Computed values

Formula & Case & Method & Remark & Result \\
\hline
reaction [Mn(C6H4O2)(H2O)4](aq) ⇌ [Mn(C6H4O2)(OH)(H2O)3]⁻(aq) + H⁺(aq) & ligand, in any protonation state: catecholate & PBE0-D3(BJ)/SMD//B3LYP-D4 with 12 explicit outer waters & the same calculation in ωB97M-V/SMD missed its lab check; the method's mean absolute error on like measurements is 2.2 log units & pKa at 25 °C 9.2 \\
acid dissociation [Bi(C6H4O2)(H2O)3]⁺ ⇌ [Bi(C6H4O2)(OH)(H2O)2] + H⁺ in water & ligand, in any protonation state: catecholate & ωB97M-V/SMD//B3LYP-D4 with 12 explicit outer waters plus a DLPNO-CCSD(T) correction found without them & the same calculation in ωB97M-V/SMD missed its lab check; the method's mean absolute error on like measurements is 1.9 log units & pKa at 25 °C 3.3 \\
reaction [Sc(C2H7O7P2)(H2O)6]²⁺ ⇌ [Sc(C2H6O7P2)(H2O)5]⁺ + H2O + H⁺ in aqueous solution & ligand, in any protonation state: 1-hydroxyethane-1,1-diphosphonate & ωB97M-V/SMD//B3LYP-D4 with no outer waters and a literature proton hydration energy & this method missed its lab check; the method's mean absolute error on like measurements is 4.1 log units & pKa at 25 °C -6.7; standard Gibbs energy of reaction at 25 °C -38.4 kJ/mol \\
deprotonation of [Co(C2H3O2)(H2O)5]²⁺ in water to give [Co(C2H3O2)(OH)(H2O)4]⁺ and H⁺ & ligand, in any protonation state: acetate & PBE0-D3(BJ)/SMD//B3LYP-D4 with no outer waters and a literature proton hydration energy & the same calculation in ωB97M-V/SMD missed its lab check; the method's mean absolute error on like measurements is 4.1 log units & pKa at 25 °C -0.4 \\
acid dissociation [Fe(C2H3O2)(H2O)5]⁺ ⇌ [Fe(C2H3O2)(OH)(H2O)4] + H⁺ in water & ligand, in any protonation state: acetate & PBE0-D3(BJ)/SMD//B3LYP-D4 with 12 explicit outer waters & the same calculation in ωB97M-V/SMD missed its lab check; the method's mean absolute error on like measurements is 2.2 log units; a structure keeps a stray imaginary mode & pKa at 25 °C 8.1 \\
reaction [TiO(C3H4O4)(H2O)4]²⁺ ⇌ [TiO(C3H3O4)(H2O)3]⁺ + H2O + H⁺ in aqueous solution & ligand, in any protonation state: malonate & PBE0-D3(BJ)/SMD//B3LYP-D4 with no outer waters and a literature proton hydration energy & the same calculation in ωB97M-V/SMD missed its lab check; the method's mean absolute error on like measurements is 4.1 log units & pKa at 25 °C -7.0 \\
the aqueous equilibrium [Pb(C2H7NO)(H2O)4]²⁺ ⇌ [Pb(C2H7NO)(OH)]⁺ + 3 H2O + H⁺ & ligand, in any protonation state: ethanolamine & ωB97M-V/SMD//B3LYP-D4 with no outer waters and a literature proton hydration energy & this method missed its lab check; the method's mean absolute error on like measurements is 4.1 log units & pKa at 25 °C 4.4; standard Gibbs energy of reaction at 25 °C 25.1 kJ/mol \\